First-principles data

DD-r²SCAN run on β-silicon nitride (P6₃/m, #176), C–Ti defect pair (C_Si–Ti_Si), in its lowest form at each charge (remark: the supercell may bias an open shell's anisotropy; not checked against measurements) finished: lowest eigenvalue of the elastic dipole tensor in charge state -1, with the Fermi level at the VBM (positive for lattice expansion) = -3.2 eV, second-largest principal value of the elastic dipole tensor Pij at q = -1 with the Fermi level at the valence band edge (positive sign for expansion) = -1.7 eV, highest principal component of the elastic dipole tensor, P_max (charge state -1, Fermi level at the valence band maximum, positive for expansion of the host) = 18.3 eV
HSE06-D3(BJ)//r²SCAN+rVV10 run on β-ZrF4(100) with one added ZrF4 unit, reaction Zr* + 4 F* + 2 CH3OH(g) → ZrF2(OCH3)2(g) + 2 HF(g) at the added Zr atom (originally bonded to 6 F), 1.54 nm² cell (remark: r2SCAN+rVV10 missed its lab check on which materials etch) finished: net reaction energy per atom removed = 2.36 eV
r²SCAN+rVV10 run on wurtzite GaN with Sr on 25% of the cation sites and Si on 25% of the cation sites, stress-free, one quasi-random Ga24Sr12Si12N48 cell (remark: not checked against measurements; functionals disagree widely) finished: square of the thickness-mode electromechanical coupling factor kt = 0.4 %
HSE06 hybrid DFT run on O interstitial defect in the vicinity of the orthorhombic HfO₂(100)/a-SiO₂ interface, 0.1 Å into the orthorhombic HfO2 from interface 1, bonded to 4 Hf at charge +1, bonded to 3 Hf at charge -2 (remark: one site in one model; a metastable level; the defect moves or rebonds away from this site; its depth differs with its charge; this method missed its lab check) finished: CTL (0/-1) relative to the o-HfO₂ VBM = 3.44 eV, ε(0/-1) below the CBM of orthorhombic HfO₂ = 2.60 eV, (0/-1) charge transition level above the VBM of amorphous SiO₂ = 4.01 eV, Ec − E(0/-1), amorphous SiO₂ = 3.46 eV